Simulation summary

| crystal | space group | method | R at λ = 450 nm [%] | R at λ = 550 nm [%] | R at λ = 633 nm [%] | R at λ = 650 nm [%] |
|---|---|---|---|---|---|---|
| TiTa6W5 | Immm | r²SCAN | 48 | 47 | 51 | 52 |